Computed values

* reactant complex of the gas-phase oxygen transfer Ru(CH3)Cp(CO) + N2O → RuO(CH3)Cp(CO) + N2, singlet: PBE0-D3(BJ)//ωB97X-D3(BJ) (remark: not checked against measurements) relative enthalpy at 298 K (vs. separated reactants) -19.6 kJ mol⁻¹
* O vacancy near the interface between amorphous Al2O3 and monolayer MoS2, Al2O3 on top, 1.5 Å into the amorphous Al2O3 from interface 1, at a site bonded to 3 Al: HISS (remark: one site in one model; includes a wider rearrangement of the stack; not converged with the cell's size; a charge may be bound only by the small cell; a lower structure may be missing; the same calculation in HSE06 missed its lab check) effective correlation energy U_eff at charge state +1 -1.28 eV
* amorphous In-Ga-Zn-O (In:Ga:Zn = 1:3:6), O atom (of a hydroxyl; neighbours Ga at 1.92 Å (which has 4 O), Zn at 1.98 Å (4 O); H at 0.980 Å; 0.98 Å from the defect) at interstitial H (charge -1; as a hydroxyl; nearest metals Zn at 2.4 Å, Ga at 2.4 Å, Ga at 2.6 Å, Ga at 2.8 Å and Zn at 3.1 Å): LAK ΔSCF on r2SCAN geometries (remark: a learned potential made the glass; metals trap two of the electrons, and in HSE06 such forms are almost never as stable as charge +1; without the cell's charged background, about 0.2 eV higher per unit of positive charge) oxygen 1s core-level binding energy minus its mean value in the film without defects 1.62 eV
* aminated monoclinic HfO2(001), with 3.8 bridging NH2 and 3.8 bridging OH per nm², N atom (in C8H25HfN4; bonded to 2 C and Hf; one of 3 alike) of reacted Hf(NMe2)4 (turned into C8H25HfN4 (with H from the slab, on N and O)), coverage 0.95 per nm²: PBEsol ΔSCF on r2SCAN+rVV10 geometries (remark: not checked against measurements; the surface is metastable, as it has a lower form; other products may be lower) N 1s core-level shift with respect to N bound to 2 C and Hf in gas-phase Hf(NMe2)4 -0.93 eV